DFT results

ωB97M-V/SMD//B3LYP-D4 with no outer waters run on [Zn(C2H4NO2)3]⁻(aq), distorted octahedral, singlet, ligand bound by 3 amine N and 3 carboxyl O; ligand, in any protonation state: glycinate finished: IAO net charge q(Zn) = 1.52 e, mean intrinsic atomic orbital charge per glycinate ligand = -0.84 e, most positive IAO partial charge among the hydrogen atoms = 0.328 e